According to DFT (r2SCAN), O′3-type Na₃SbCo₂O₆ (remark: doubtful: the run may have ended in a false, metastable or unconverged electronic or spin state) has an average nearest-neighbour interatomic distance of 2.102 Å.